Q: What does SevenNet-l3i5 (machine-learned potential) give for MoScB2 [Amm2]?
A: The formation energy is -0.60 eV/atom.

Task: estimate the SCAN0 result for HfMg2O4 [Imma].
Answer: calculated lowest direct band-gap energy E_dir 7.007 eV

Q: What does r²SCAN give for GaInCu2SeTe3 [P1] (pressure: 6 GPa)?
A: The calculated band-gap energy is 0.82 eV.

Task: estimate the GGA-PBEsol result for Zr2WTaC4 [Pmm2].
Answer: Debye temperature (elastic) 397.6 K

Q: What does DFT-LDA give for Re3Se4Te2 [P-3m1]?
A: The D(E) averaged from about 0.2 eV below to about 0.2 eV above E_F is 1.218 states/eV per atom.

Q: What does WC give for ZnHf4P [I422]?
A: The D(E) averaged from about 0.2 eV below to about 0.2 eV above E_F is 0.818 states/eV per atom.

Task: estimate the DSH result for Sc4YLa3S12 [Pm].
Answer: calculated band-gap energy 3.38 eV

Task: estimate the r²SCAN result for Zn2Be2CdSe5 [R3m].
Answer: volumetric mass density 5.046 g/cc, mean distance to the closest neighbouring atom 2.341 angstrom, unit cell dimension a 3.916 angstrom, unit-cell parameter c 48.78 angstrom and mean Be-site bond distance (CN = 4) 2.320 angstrom

Task: estimate the rigid-ion Morse (force field) result for Mg2NiO3 [Immm] (-1.5% uniaxial strain along [100]).
Answer: highest zone-center phonon frequency of the computed cell 710.0 1/cm, energy difference ΔE with respect to the unstrained lattice 1.823 meV per atom and uniaxial stress σ (positive in tension) -4.179 GPa

Task: estimate the HSE result for AlGaNAs [Cc].
Answer: electron effective mass 0.20 m0

Q: What does SevenNet-l3i5 (machine-learned potential) give for Rb4Br2IClF4 [Amm2]?
A: The lowest zone-centre optic mode frequency (negative when imaginary) is 38.65 1/cm.

Q: What does r²SCAN give for In2AuLaSi [Imm2]?
A: The D(E) averaged from about 0.2 eV below to about 0.2 eV above E_F is 0.264 states/eV per atom.